Simulation summary

Crystal  Symmetry  experiment  Method  Result
monoclinic ordered PdGe0.5Si0.5  Cm  -  DFT-LDA  density of states within about 0.4 eV of the Fermi level 0.261 states/eV per atom
cubic carbon  Fd-3m  band gap 5.3 eV (diamond, 0 K)  PBE0@PBE  theoretical band gap 5.91 eV